Calculated properties

## HfO₂ (hafnium dioxide) (No. 137), Li interstitial defect (Liᵢ)
r2SCAN results
remark: this charge state isn't settled
distance between Li and its nearest neighbor O in the -1 charge state: 1.79 Å

## AlCp adsorbed on Al/Ir-terminated IrAl(110)
detailed balance with unit sticking on optB88-vdW//rev-vdW-DF2 results
remark: the same calculation in rev-vdW-DF2 missed its lab check on binding energies
base-10 logarithm of the desorption rate constant in s⁻¹ at 200 °C: -17.6
base-10 logarithm of the desorption rate constant in s⁻¹ at 300 °C: -11.7
base-10 logarithm of the desorption rate constant in s⁻¹ at 400 °C: -7.6

## Al:HfO₂ in the antipolar Pbca phase, 6.25 cation% Al, with compensating V_O on 1.56% of O sites, epitaxially strained to the (111) plane of the polar phase at -2% biaxial strain, in its own lowest-energy orientation, single Hf₃₀Al₂O₆₃ SQS
r2SCAN+rVV10 results
remark: not checked against measurements
smallest pseudocubic lattice constant: 4.949 Å
intermediate pseudocubic lattice parameter: 4.980 Å
longest edge of the pseudocubic cell: 5.158 Å

## the gas-phase dissociative electron attachment e⁻ + InMe2(NCO) → InMe2⁻ + NCO
PBE0-D3(BJ)//ωB97X-D3(BJ) results
remark: not checked against measurements
reaction threshold energy from thermochemistry at 0 K: 2.95 eV

## hydrogenated amorphous silicon carbonitride (SiCN:H) with 21% H (modelled as Si46N32C26H28), one N2 molecule, at one cell's bottleneck, in a ring of 11 Si, 5 C and 6 N atoms, centred 1.77 Å from the nearest atom of the undisturbed glass, closest contact N to H 2.08 Å, at the transition state
r2SCAN+rVV10 results
remark: the glass is a bond-switching model; for the intact gas, which may also react with the glass; the top is approximate, as no saddle converged
atoms-in-molecules (AIM) net molecular charge: -0.05 e
bond distance within the molecule: 1.112 Å
max. atomic displ. (host atoms): 0.62 Å
strain energy E_strain of the host glass: 0.36 eV

## F diffusion into the Mo(110) surface, 1.8 F atoms/nm², from its most stable site on the surface to that 2.15 to 4.3 Å deep
r2SCAN+rVV10 + harmonic transition-state theory on rescaled rev-vdW-DF2 geometries and vibrations results
remark: not checked against measurements
base-10 logarithm of the rate constant in s⁻¹ at 200 °C: -55.6
base-10 logarithm of the rate constant in s⁻¹ at 300 °C: -43.8
base-10 logarithm of the rate constant in s⁻¹ at 400 °C: -35.5

## the reaction cyclo[CH2CH2CH2CHCH]* → cyclo[CH2CH2CHCHCH]* + H* on Ru/Si-terminated CsCl-type RuSi(110)
optB88-vdW//rev-vdW-DF2 results
remark: the same calculation in rev-vdW-DF2 missed its lab check
forward barrier Ea,fwd, referenced to the adsorbed reactant: 1.05 eV
transition-state energy referenced to the vapor-phase reactant: 0.03 eV

## amorphous Ga-Zn-O with Ga:Zn = 2:1, Ga atom (neighbours O at 1.81, 1.84, 1.87 and 1.91 Å; nearest metal Zn at 2.77 Å; 4.71 Å from the defect) at an O vacancy (charge +1; the missing O was bonded to 2 Ga and 1 Zn; nearest metals Zn at 1.9 Å, Ga at 2.1 Å, Ga at 2.3 Å, Ga at 3.5 Å and Zn at 3.8 Å)
r2SCAN results
remark: a learned potential made the glass; this form is never the stable one in HSE06
site-projected s spin magnetisation (PAW sphere): 0.002 electrons
p-orbital spin population in the atom's PAW sphere: 0.002 electrons
nd↑ − nd↓ in the atom's PAW sphere: 0.001 electrons

## Pt(MeCp)Me3 adsorbed on bare α-Al2O3(0001), undissociated, 0.73 molecules/nm²
r2SCAN+rVV10 results
shortest interfacial C-Al bond, adsorbate C to substrate Al: 2.20 Å
largest adsorption-induced change in Pt-C bond length: 0.059 Å
largest change in carbon-carbon bond length on adsorption: 0.027 Å

## (110)-stacked superlattice of MgO and BeO, both in the sodium chloride structure, layer thicknesses of 1 and 1 cation planes, no external stress, P21 phase, pseudocubic a ≤ b
PBEsol results
remark: the same calculation in PBEsol on the r2SCAN+rVV10 structure missed its lab check; the rock-salt cell is probably only metastable
ε∞ along a: 3.08
high-frequency dielectric constant along b: 3.02
ε∞ along c: 3.11

## SiBr₄ + SiH₂Cl₂ → SiBr₃Cl + SiH₂BrCl (gas-phase ligand exchange)
ωB97M-V//ωB97X-D3(BJ) results
remark: not checked against measurements
H(TS) − H(separated reactants) at 298 K on the singlet (S = 0) surface: 181.6 kJ mol⁻¹

## an extra Sc atom in amorphous Al2O3, charge +2, mean over cells' lowest sites
r2SCAN results
remark: a learned potential made the glass; an electronic state is unsure; charge or spin leaves the guest in some cells
q_Bader(Sc): 1.93 e
total magnetization: 1 μB